DFT results

[SevenNet-l3i5+D3(BJ) (machine-learned potential)] MgZnO2 (P3m1): volume = 12.0 Å³ per atom
[DFT-PBE] TiCo2Al (P4/mmm), Fe substituting for Al, 25% Fe: lattice constant a = 4.113 Å, lattice constant c = 2.928 Å, mean distance from the doped site to its 8 nearest neighbours = 2.510 Å, change in volume per atom = -0.028 %
[DFT-PBE] Zn3SSeTe (Cm), (010) surface, 6.1 Å film: mean distance to the nearest neighbour = 2.390 Å, distance between the film's outermost nuclei = 4.684 Å, shortest distance between two atoms = 2.286 Å
[DFT-PBEsol] Si4C3Ge (Cm), (010) surface plane, 6.4 Å film (remark: doubtful: it includes the strain energy of another functional's geometry): surface energy = 1.14 J/m²
[DFT-r2SCAN] SnSi2CGe2 (P3m1), neutral Sn vacancy, 24-atom cell, from the pure elements: formation energy = 4.02 eV
[DFT-r2SCAN] TiNiS2 (Imm2) (remark: doubtful): density of states within about 0.2 eV of the Fermi level = 0.298 states/eV per atom
[DFT-PBE] Li4SSe (R-3m): volume = 16.9 Å³ per atom
[DFT (LDA)] RuCoSi2 (P2_1), (100) surface plane, 13.8 Å film: density of states within about 0.2 eV of the Fermi level = 0.593 states/eV per atom, spin polarisation near the Fermi level = -7.09 %, largest spin moment on one atom = 0.456 μB